vacuum-separated HfO2 (010) slab containing 6 cation planes and constructed from the non-centrosymmetric orthorhombic structure (space group Pca2_1), polar axis c, 2×1 cell, bare by r²SCAN+rVV10 (remark: not checked against measurements) -> effective coordination number (ECN) in cation layer 1, counting from the face with higher E_vac 5.1, effective coordination number (ECN) in cation layer 2, counting from the face with higher E_vac 6.5, effective coordination number (ECN) in cation layer 3, counting from the face with higher E_vac 6.8, effective coordination number (ECN) in cation layer 4, counting from the face with higher E_vac 6.8, effective coordination number (ECN) in cation layer 5, counting from the face with higher E_vac 6.5, effective coordination number (ECN) in cation layer 6, counting from the face with higher E_vac 5.1
a free-standing (001) film of 6 cation layers cut from tetragonal (P42/nmc) Hf0.5Zr0.5O2, indexed on a 3.6 × 3.6 × 5.2 Å cell, Hf and Zr in alternate planes, in-plane lattice relaxed, with areas as cut, bare by r²SCAN+rVV10 (remark: not checked against measurements; the film left that phase as it relaxed, and what it became depends on the search) -> layer-resolved ECoN averaged over both slab faces, cation layer 1 from the surface 5.2, layer-resolved ECoN averaged over both slab faces, cation layer 2 from the surface 6.3, layer-resolved ECoN averaged over both slab faces, cation layer 3 from the surface 6.6